Simulation summary

formula & case & method & remark & result \\
\hline
a-SiO2 with a surface OH coverage of 4.1 per nm² & (2,4-dimethylpentadienyl)(ethylcyclopentadienyl)ruthenium adsorbed on a full inhibitor layer of bis(dimethylamino)dimethylsilane (bound by SiMe2(NMe2)2 + H* → SiC4H12N* + C2H7N; 2.1 per nm²), less one molecule per cell,, supercell area of 1.45 nm² & r2SCAN+rVV10 & one patch of a glass that a learned potential made; the reference layer relaxed to a lower form; the slab has a lower form & shortest distance from the molecule's H to the surface's O 2.44 Å; height of the precursor's Ru above the undisturbed layer's top heavy atom 0.8 Å; net Bader charge of the adsorbed molecule 0.01 e \\
amorphous MoO3 with 4.1 OH per nm² (a model of molybdenum's native oxide), carrying the product of O-H* + MoO2Cl2 → O-MoO2Cl* + HCl & H2 adsorbed, supercell area of 1.46 nm² & r2SCAN+rVV10 & one patch of a glass that a learned potential made; the precursor's own reaction is doubtful & shortest distance from the molecule's H to the surface's O 2.76 Å; net Bader charge of the adsorbed molecule 0.00 e \\
(0001) surface of β-Si3N4 with 6.0 OH and 6.0 NH groups per square nanometre & H2O adsorbed on a full inhibitor layer of (dimethylamino)trimethylsilane (bound by SiMe3(NMe2) + H* → SiC3H9* + C2H7N; 2.0 per nm²), supercell area of 1.50 nm² & r2SCAN+rVV10 & the slab has a lower form & shortest distance from the molecule's H to the surface's O 1.83 Å; shortest distance from the molecule's O to the surface's H 2.26 Å; net Bader charge of the adsorbed molecule -0.02 e \\
TiN(111) surface with a full O monolayer at bulk-continuation N sites, one in three O present as O-H & acetic acid adsorbed, supercell area of 0.93 nm² & r2SCAN+rVV10 & - & shortest distance from the molecule's H to the surface's O 1.59 Å; shortest distance from the molecule's O to the surface's H 1.67 Å; elongation of the molecule's most stretched O-H bond on adsorption 4 %; net Bader charge of the adsorbed molecule -0.01 e \\
clean W(110) surface & H2 adsorbed on a full inhibitor layer of methanesulfonic acid (bound by MeSO3H → CH3SO3* + ½ H2; 6.1 per nm²), supercell area of 1.48 nm² & r2SCAN+rVV10 & - & shortest distance from the molecule's H to the surface's O 2.44 Å; net Bader charge of the adsorbed molecule 0.00 e \\
amorphous Ta2O5 with 4.7 OH per nm², carrying the product of O-H* + Ru(dmbd)(CO)3 → O-Ru(CO)3(dmbd·H)* & H2 adsorbed, supercell area of 1.27 nm² & r2SCAN+rVV10 & one patch of a glass that a learned potential made; the precursor's own reaction is doubtful; the slab has a lower form & shortest distance from the molecule's H to the surface's O 2.56 Å; net Bader charge of the adsorbed molecule 0.00 e \\
a-Al2O3 with a surface OH coverage of 7.2 per nm² & bis(cyclopentadienyl)dihydridomolybdenum adsorbed on a full inhibitor layer of (dimethylamino)trimethylsilane (bound by SiMe3(NMe2) + H* → SiC3H9* + C2H7N; 2.7 per nm²), less one molecule per cell,, supercell area of 1.11 nm² & r2SCAN+rVV10 & one patch of a glass that a learned potential made; the slab has a lower form & shortest distance from the molecule's H to the surface's O 2.04 Å; height of the precursor's Mo above the undisturbed layer's top heavy atom 0.1 Å; net Bader charge of the adsorbed molecule 0.03 e \\
a-HfO2 with a surface OH coverage of 6.7 per nm² & H2O adsorbed on a full inhibitor layer of bis(dimethylamino)dimethylsilane (bound by SiMe2(NMe2)2 + H* → SiC4H12N* + C2H7N; 1.7 per nm²), supercell area of 1.19 nm² & r2SCAN+rVV10 & one patch of a glass that a learned potential made & shortest distance from the molecule's H to the surface's O 1.76 Å; shortest distance from the molecule's O to the surface's H 1.80 Å; net Bader charge of the adsorbed molecule -0.01 e \\
4H-SiC(0001), with one OH on each top Si atom & bis(ethylcyclopentadienyl)ruthenium adsorbed, 0.98 nm² cell & r2SCAN+rVV10 & on the hexagonally stacked one of this polytype's two terraces & shortest distance from the molecule's H to the surface's O 2.32 Å; net Bader charge of the adsorbed molecule 0.02 e \\